DFT results

Compound; Symmetry; Theory; Electronic density of states near the Fermi level (within about 0.2 eV) [states/eV per atom]; Average v_F [10⁵ m/s]
ordered Hf0.75Zr0.25; Pmm2; HSE06; 0.491; 5.438